DFT results

1. (10-11) BaAu2 surface [P6/mmm]: r2SCAN+rVV10 surface energy 0.7 J/m2
2. (100) indium(III) arsenide surface: r2SCAN+rVV10 surface energy 0.9 J/m2 [experiment: InAs (F-43m): surface energy 0.43 J/m² (single crystal, (110) face, indentation)]
3. (110) LaPtGe surface [I41md]: r2SCAN meta-GGA surface energy 1.1 J/m2
4. (331) YAuSb surface [F-43m]: r2SCAN+rVV10 surface energy 0.7 J/m2
5. (100) LaRu3C surface [Pm-3m]: r2SCAN meta-GGA surface energy 1.9 J/m2
6. (20-1) Nb3Ru2CuSn3 surface [Cc]: r2SCAN meta-GGA (remark: may be polar) surface energy 1.9 J/m2
7. (001) SrNi2Sb2 surface [I4/mmm], spin polarisation off: r2SCAN+rVV10 surface energy 0.9 J/m2
8. (100) rock-salt cerium mononitride surface: DFT (PBE) surface energy 0.9 J/m2
9. (01-12) 3R-AgScO2 surface: r2SCAN+rVV10 surface energy 1.0 J/m2
10. (101) NdPaN2Se surface [P2/m]: r2SCAN meta-GGA surface energy 0.9 J/m2
11. (211) B2 YCd surface: DFT (PBE) surface energy 1.0 J/m2
12. (041) CsBaGaTe3 surface [Cmcm]: r2SCAN+rVV10 (remark: may be polar) surface energy 0.3 J/m2
13. (110) K3Ir4As4 surface [I-43m]: r2SCAN+rVV10 surface energy 0.9 J/m2
14. (20-1) Ca3La8N9H2 surface [P-1]: r2SCAN+rVV10 surface energy 0.8 J/m2
15. (110) MoAl12 surface [Im-3]: r2SCAN meta-GGA surface energy 1.2 J/m2
16. ReIrCd2B2 [P-3m1], (0001) surface: r2SCAN+rVV10 surface energy 0.4 J/m2
17. Hf2Se [P-3m1], (0001) surface: r2SCAN+rVV10 surface energy 1.3 J/m2
18. (010) SrSi2O5 surface [Pmn21]: r2SCAN+rVV10 surface energy 0.7 J/m2
19. (0001) CsZr2P3 surface [P-3m1]: r2SCAN+rVV10 surface energy 0.6 J/m2
20. (02-21) BaNi12Be6 surface [R-3m], spin polarisation off: r2SCAN meta-GGA surface energy 2.0 J/m2
21. (001) CsInTi2O6 surface [P-1]: r2SCAN+rVV10 surface energy 0.5 J/m2
22. BaLaBi [I4/mmm], (001) surface: DFT (PBE) surface energy 0.2 J/m2
23. (110) inverse perovskite Ca3SnO surface, another termination: DFT (PBE) surface energy 1.2 J/m2
24. (100) Hf2N2Po surface [C2/c]: r2SCAN+rVV10 surface energy 0.8 J/m2